DFT results

Cu3SiTe (space group Pmmm); optB88-vdW; volume per atom: 18.2 Å^3/atom